{"formula": "molybdenum vanadium sulfide (MoVS4)", "sg": "P-6m2, hexagonal", "case": "point defect Sb_V, 1 out of 4", "xc": "r²SCAN+D3(BJ)", "substitution energy [eV]": 4.52}
{"formula": "GeSi2N4", "sg": "P21/m, monoclinic", "case": "point defect O_N (site 3 of 4), 1 out of 16", "xc": "GGA-PBEsol", "substitution energy [eV]": -0.02}
{"formula": "Pt4SSe7", "sg": "Pm, monoclinic", "case": "point defect In_Pt (site 3 of 3), 1 out of 8", "xc": "r²SCAN+rVV10", "substitution energy [eV]": -0.09}
{"formula": "InGa2AlO6", "sg": "R3", "case": "Cd substituting for Al, 1 in 4", "xc": "GGA-PBE", "substitution energy [eV]": 7.05}
{"formula": "Ge5Si7", "sg": "P1, triclinic", "case": "point defect Sb_Ge (site 5 of 5), 1 out of 10", "xc": "GGA-PBEsol", "remark": "doubtful", "substitution energy [eV]": 0.86}
{"formula": "Si6C5Ge", "sg": "P1, triclinic", "case": "point defect Sb_Ge, 1 out of 4", "xc": "GGA-PBEsol", "substitution energy [eV]": 2.15}
{"formula": "CdZnSSe", "sg": "P3m1, trigonal", "case": "point defect Te_S, 1 out of 9", "xc": "BLYP+D3", "remark": "doubtful: it includes the strain energy of another functional's geometry", "substitution energy [eV]": 0.87}
{"formula": "HfZrS3Se", "sg": "P3m1, trigonal", "case": "point defect Br_S (site 1 of 3), 1 out of 12", "xc": "rSCAN", "remark": "doubtful: it includes the strain energy of another functional's geometry", "substitution energy [eV]": 0.50}
{"formula": "lithium magnesium mercury germanide (Li4MgHg2Ge)", "sg": "R3m, rhombohedral", "case": "point defect Pb_Hg (8-fold site), 1 out of 8", "xc": "GGA-PBEsol", "substitution energy [eV]": 0.44}
{"formula": "YBi2O4Br", "sg": "P4/mmm, tetragonal", "case": "point defect Se_Br, 1 out of 4", "xc": "GGA-PBEsol", "substitution energy [eV]": 2.33}
{"formula": "hafnium titanium sulfide (HfTiS4)", "sg": "Pc, monoclinic", "case": "point defect P_S (site 4 of 4), 1 out of 16", "xc": "GGA-PBE", "substitution energy [eV]": 1.83}
{"formula": "cerium lanthanum tantalum sulfide (CeLaTa2S2)", "sg": "P4mm, tetragonal", "case": "point defect Sc_Ce, 1 out of 4", "xc": "MACE-MPA-0 (machine-learned potential)", "substitution energy [eV]": 0.29}
{"formula": "gallium phosphide (GaP)", "sg": "P3m1, trigonal", "case": "point defect Mg_Ga, 1 out of 18", "xc": "LDA", "remark": "doubtful: it includes the strain energy of another functional's geometry", "substitution energy [eV]": 0.58}
{"formula": "Nb2S3Se", "sg": "P3m1, trigonal", "case": "point defect Br_Se, 1 out of 4", "xc": "optB88-vdW", "remark": "doubtful: it includes the strain energy of another functional's geometry", "substitution energy [eV]": -0.92}
{"formula": "zinc indium aluminum oxide (ZnInAlO4)", "sg": "Imma, orthorhombic", "case": "point defect Cd_In, 1 out of 4", "xc": "r²SCAN", "substitution energy [eV]": 3.14}
{"formula": "HfGeO4", "sg": "C2/c, monoclinic", "case": "point defect Sb_Hf, 1 out of 4", "xc": "r²SCAN", "remark": "doubtful: it includes the strain energy of another functional's geometry", "substitution energy [eV]": 8.82}
{"formula": "magnesium cadmium zinc oxide (MgCd2Zn3O6)", "sg": "P3m1, trigonal", "case": "point defect Al_Cd (site 2 of 2), 1 out of 6", "xc": "PET-OMat-S (machine-learned potential)", "substitution energy [eV]": -4.58}
{"formula": "CSi9", "sg": "I-4m2", "case": "Mg substituting for Si (site 1 of 5), 1 in 45", "xc": "GGA-PBE", "substitution energy [eV]": -0.05}
{"formula": "indium gallium aluminum nitride (In2GaAl2N5)", "sg": "R3m, rhombohedral", "case": "point defect C_N (next to 3 Ga and 1 In), 1 out of 15", "xc": "MACE-MPA-0 (machine-learned potential)", "substitution energy [eV]": 2.14}
{"formula": "Sn3Ge2Si", "sg": "P3m1, trigonal", "case": "point defect Al_Sn (next to 3 Ge and 1 Sn), 1 out of 12", "xc": "WC", "remark": "doubtful: it includes the strain energy of another functional's geometry", "substitution energy [eV]": 0.13}
{"formula": "CsCl-type LaZn", "case": "point defect Cu_Zn, 1 out of 16", "xc": "GGA-PBEsol", "substitution energy [eV]": 0.46}
{"formula": "body-centered cubic Li", "case": "point defect Hf_Li, 1 out of 54", "xc": "r²SCAN", "substitution energy [eV]": 2.42}
{"formula": "SiPCl", "sg": "P1", "case": "Te substituting for Cl, 1 in 10", "xc": "PBE+D3(BJ)", "substitution energy [eV]": 1.56}
{"formula": "zirconium titanium oxide (ZrTiO4)", "sg": "I-4m2, tetragonal", "case": "point defect Sc_Ti, -1% biaxial strain in the (001) plane, 1/5 doping", "xc": "PET-OMat-S+D3(BJ) (machine-learned potential)", "substitution energy [eV]": 0.54}